Calculated properties

According to r2SCAN and PBEsol+U, NiIn₂S₄ in Imma has a maximum polar-mode LO frequency ωLO of 367 cm⁻¹.
At the r2SCAN level, Sc₆TeO₁₂ in R3̄ shows a maximum polar-mode LO frequency ωLO of 767 cm⁻¹.
At the r2SCAN and r2SCAN+rVV10 level, Ge₂O₃ in R3̄ shows a maximum polar-mode LO frequency ωLO of 736 cm⁻¹.
At the r2SCAN level, perovskite YGaO3 in Pnma shows a maximum polar-mode LO frequency ωLO of 666 cm⁻¹.
At the r2SCAN+U and HSE06 level, Ca₂ZrVO₆ in P2₁/c shows a maximum polar-mode LO frequency ωLO of 787 cm⁻¹.
According to r2SCAN, sillimanite (Al₂SiO₅) has a maximum polar-mode LO frequency ωLO of 1233 cm⁻¹.
At the r2SCAN level, NaCaAlF₆ in P321 shows a maximum polar-mode LO frequency ωLO of 675 cm⁻¹.
At the r2SCAN and r2SCAN+rVV10 level, AgAlTeSe in Cc shows a maximum polar-mode LO frequency ωLO of 369 cm⁻¹.
According to r2SCAN, CaAlAsO in P6₃mc has a maximum polar-mode LO frequency ωLO of 794 cm⁻¹.
At the r2SCAN and HSE06 level, FeTh2S5 in C2/c shows a maximum polar-mode LO frequency ωLO of 353 cm⁻¹.
At the r2SCAN and r2SCAN+rVV10 level, AgGaTeSe in I2₁2₁2₁ shows a maximum polar-mode LO frequency ωLO of 248 cm⁻¹.
According to r2SCAN, CaBiO(PO₄) in P1̄ has a maximum polar-mode LO frequency ωLO of 1116 cm⁻¹.
At the r2SCAN and r2SCAN+rVV10 level, ScSbSe₃ in P2₁/m shows a maximum polar-mode LO frequency ωLO of 285 cm⁻¹.
According to r2SCAN, AlNb₃(PO₄)₆ in R3 has a maximum polar-mode LO frequency ωLO of 1328 cm⁻¹.
At the r2SCAN+U and HSE06 level, KMnPO₄ in P1̄ shows a maximum polar-mode LO frequency ωLO of 1124 cm⁻¹.
At the r2SCAN level, K2Zn2Be2Si3O11 in Imma shows a maximum polar-mode LO frequency ωLO of 1145 cm⁻¹.